At the DFT-PBEsol level, a sheet of HfZrSn2Se8 (+2.4% uniaxial strain in its plane, at right angles to a shortest lattice vector) shows a unit-cell edge length b of 13.58 angstrom, a shortest Se nearest-neighbour distance of 2.655 angstrom and a longest Se bond length in the first coordination shell of 2.796 angstrom.